* diamond cubic silicon in Fd-3m, Mg interstitial: r2SCAN meta-GGA distance from the Mg atom to its nearest neighbour, Si (charge +2) 2.48 Å
* β-gallium oxide, O-site vacancy, charge 0, on the O site with 3 Ga at 1.84 to 1.94 Å, atom: O with 3 Ga at 1.84 to 1.96 Å, 2.8 Å from the defect: PBEsol ΔSCF on r²SCAN geometries (remark: such values missed their lab check) core-level O 1s binding-energy shift (relative to the same site in the perfect crystal) 0.16 eV, core-level O 1s binding-energy shift (relative to the mean over O's sites in the perfect crystal) -0.06 eV
* a-MoO3 with 4.1 OH/nm² (Mo native oxide model), reaction O-[C6H11]* + MoO2Cl2 → O-MoO2Cl* + [C6H11]Cl at a full inhibitor layer of 3-hexyne (bound by hexyne + H* → C6H11*; 2.7 per nm²), less one molecule per cell,, A = 1.46 nm² per cell: optB88-vdW//r²SCAN+rVV10 (remark: not checked against measurements; one patch of a glass that a learned potential made) reaction energy (from the separated reactants to the adsorbed products) -0.36 eV, reaction energy (from the separated reactants to the separated products) 0.32 eV
* gaseous PH2(SiH3)⁻, doublet, anion of: (silyl)phosphine: ωB97X-D3(BJ) (remark: the ion is at best metastable) zero-point energy 1.044 eV, lowest harmonic wavenumber 114 cm-1, highest harmonic wavenumber 2407 cm-1
* SiO2 on Si(110), interstitial H (charge -1; 4.5 Å into the Si from the interface; nearest its centre are H at 0.0 Å, Si at 1.7 Å and Si at 2.5 Å) in a stack: PBEsol on HSE06 geometries (remark: atoms' shifts narrowly missed their lab check; one small model of the interface) initial-state Si 2p binding-energy shift caused by the defect (one atom 3.0 Å from the defect's centre) -0.28 eV, initial-state Si 2p binding-energy shift caused by the defect (one atom 4.2 Å from the defect's centre) -0.56 eV, initial-state Si 2p binding-energy shift caused by the defect (mean over 5 atoms 4.4 Å from the defect's centre) -0.28 eV
* Se–I bond in gas-phase SeI: CCSD(T)//ωB97X-D3(BJ) (remark: not checked against measurements) bond dissociation energy at 0 K 1.88 eV
* Si(CH3)2(OC(CH3)(CHC(CH3)(O)))/Ir(111): rev-vdW-DF2 shortest bond from adsorbate O to surface Ir 2.13 Å, shortest bond from adsorbate C to surface Ir 2.15 Å, shortest bond from adsorbate Si to surface Ir 2.38 Å, longest C-C bond length within the adsorbate 1.54 Å, longest C-O bond length within the adsorbate 1.41 Å, O-Si bond length within the adsorbate 1.71 Å
* hydroxyl-terminated monoclinic HfO2(-111) with 2.3 terminal and 2.3 bridged OH per nm², band of the rock of CH3 bonded to C (mixed with the C-C stretch of CH3 bonded to C; the lower in wavenumber of 2 such; one mode per cell) at the reacting site after the step OH* + EtSH → SEt* + H2O, in-plane cell area of 1.3 nm²: rev-vdW-DF2 (remark: not checked against measurements; the product may have lower forms) infrared intensity (per cell, field normal to the surface) 0.6 km/mol
* α-cristobalite SiO2(101) with 4.9 single silanols per nm², intact adsorbed pyrrole, coverage 0.61 per nm²: r²SCAN on r²SCAN+rVV10 geometries shift of the vacuum level by the adsorbate (relative to the adsorbate-free surface) -0.08 eV
* aluminum in Fm-3m, N(i) migration, highest saddle point along the three-dimensional migration path, N with 4 Al in its first coordination shell: r2SCAN meta-GGA (remark: rough, from a coarse k-mesh) relaxation volume 7.8 Å³
* 4H-silicon carbide, vanadium atom occupying a Si lattice site, 4H polytype, quasi-cubic Si site, q = -1, spin moment 2 μ_B, without phonon-carrier scattering, isotropic average: HSE06 (partly with r²SCAN force constants) + T-matrix and Boltzmann transport (remark: the same calculation in r2SCAN missed its lab check on dopants that give free carriers; the defect's scattering is probably a little low; leaves out scattering by the defect's spin or reorientation; from a small supercell, whose images affect the defect strongly) lattice thermal conductivity at 300 K (1e17 defects/cm³) 470 W/(m K), lattice thermal conductivity at 300 K (1e18 defects/cm³) 457 W/(m K), lattice thermal conductivity at 300 K (1e19 defects/cm³) 385 W/(m K), lattice thermal conductivity at 300 K (1e20 defects/cm³) 234 W/(m K), lattice thermal conductivity at 300 K (1e21 defects/cm³) 106 W/(m K)
* adsorbate-free W(100), one impact of a neutral 8 eV He atom, θ = 0° from the surface normal, impact parameter b = 0.42 Å (W, top layer) and 1.76 Å (W, depth 1.5 Å), T_slab = 0 K, depth = 0 at the topmost host atom, negative above: r²SCAN molecular dynamics (remark: one trajectory, not a mean) kinetic energy of the projectile (at 0.7 fs) 7.98 eV, kinetic energy of the projectile (at 4 fs) 7.91 eV, kinetic energy of the projectile (at 7.3 fs) 7.76 eV, kinetic energy of the projectile (at 10.7 fs) 6.52 eV, kinetic energy of the projectile (at 13.7 fs) 0.66 eV, kinetic energy of the projectile (at 16.4 fs) 4.76 eV